* NaTlFe$_2$Se$_4$ (sodium thallium iron selenide) (No. 5): DFT-PBEsol magnetic moment 0.0 μB per atom
* Pd$_5$ZnSe (palladium zinc selenide) (No. 123): DFT-PBEsol formation energy -0.3 eV per atom
* InGaSe$_2$ (indium gallium selenide) (No. 156), external pressure of 2 GPa: r2SCAN+D4 volume 26 Å³ per atom
* tetragonal RbK2H2F (I4/mmm): TM formation energy -1.1 eV per atom
* intermetallic Fe$_4$Ni$_5$ (No. 139): DFT-r2SCAN lowest optical phonon at the zone centre (negative if imaginary) 81.29 cm⁻¹
* Ca$_2$MgAl$_6$C$_6$ (calcium magnesium aluminum carbide) (No. 162): PET-MAD-S 1.6 (machine-learned potential) formation energy -0.3 eV per atom
* PtCuSbS$_2$ (No. 36): DFT-PBEsol calculated band gap 0.0 eV
* Be$_4$Te$_3$O (No. 215): rVV10 (remark: without LO-TO splitting) highest zone-center phonon 546 cm⁻¹
* Zn$_2$OS (No. 122): AM05 (remark: doubtful: it includes the strain energy of another functional's geometry) formation energy -1.0 eV per atom
* GaSnIO$_6$ (No. 149): HLE17 calculated smallest direct gap 1.479 eV
* Ta$_3$NbAs$_4$P$_4$ (No. 1): PET-MAD-S 1.6 (machine-learned potential) shear modulus (Hill average) 85.62 GPa, Young's modulus (Hill average) 211.4 GPa, highest zone-centre vibration of the computed cell 345.4 cm⁻¹, energy of mixing from NbAsP and TaAsP in the C2/m structure 0.582 meV/atom, Poisson's ratio (Hill average) 0.234, longitudinal speed of sound in a polycrystal 5.360 km/s
* intermetallic Pd$_6$CuNiZn$_4$ (No. 139): DFT (LDA) density of states within about 0.4 eV of the Fermi level 0.587 states/eV per atom
* L12 VPd$_3$: MEAM (force field) (remark: not the ground state) lowest optical phonon at the zone centre (negative if imaginary) 143.4 cm⁻¹
* LaOsSi$_3$ (lanthanum osmium silicide) (No. 107): optPBE-vdW lowest optical phonon at the zone centre (negative if imaginary) 113.0 cm⁻¹
* Sn$_2$Ge$_5$Si (No. 156): DFT-HSE06 volume 25 Å³ per atom
* intermetallic Hg$_2$GaAl (No. 12): DFT-HSE06 elastic Debye temperature 143.3 K
* intermetallic VMo (No. 129): DFT (LDA) density of states within about 0.2 eV of the Fermi level 0.673 states/eV per atom, mean Fermi velocity 6.058 10⁵ m/s
* Cs$_2$K$_3$NaH$_4$Cl$_2$ (No. 5): r2SCAN+D4 lowest optical phonon at the zone centre (negative if imaginary) 39.33 cm⁻¹, mean electronic relative permittivity 2.352, long-wavelength refractive index (mean over directions) 1.534
* pyrite-type PtN$_2$: rev-vdW-DF2 calculated band gap 1.6 eV
* Cd$_3$ZnS$_3$Te (No. 6), (010)-plane biaxial strain: -0.5%: DFT-HSE06 longest distance from S to its first shell of neighbours 2.564 Å, strain normal to the (010) plane 0.492 %
* Sr$_2$Sc$_2$O$_2$S$_3$ (No. 12): DFT-r2SCAN (remark: without LO-TO splitting) highest zone-center phonon 683 cm⁻¹
* Ta$_2$Se (tantalum selenide) (No. 129), (001)-plane biaxial strain: +3%: r2SCAN+D3(BJ) (remark: without LO-TO splitting) highest zone-center phonon 222 cm⁻¹
* Au$_2$HgGeTe$_4$ (No. 121), uniaxially strained by -1% along [100]: DFT-PBEsol volume 31 Å³ per atom
* intermetallic Ir$_2$PdIn$_3$ (No. 123): vdW-DF-cx density of states within about 0.4 eV of the Fermi level 0.299 states/eV per atom